DFT results

Sc$_2$S$_3$ [C2/m, No. 12] | r²SCAN | d$_{NN}$(Sc–S): 2.55 Å
ordered Ba$_{0.5}$Sr$_{0.5}$AgSeF [P4mm, No. 99] | r²SCAN | highest LO frequency of the IR-active modes: 351 cm^-1
Cr$_{23}$C$_6$ [Fm$\bar{3}$m, No. 225] | r²SCAN | magnetization M: 0.06 μB/atom
Sr$_2$YAlS$_5$ [Cmc2$_1$, No. 36], electron carriers | r2SCAN + spin-orbit coupling | thermopower at room temperature for a doping level of 1e+18 cm⁻³: -430 μV/K | thermopower at room temperature for a doping level of 1e+19 cm⁻³: -238 μV/K | thermopower at room temperature for a doping level of 1e+20 cm⁻³: -87 μV/K